Simulation summary

Compound; Space group; Case; Functional; Surface energy [J/m2]
(0001)-oriented BaZn3(BO3)2F2 surface; P-3; half a layer of Ba termination above F; r2SCAN; 0.60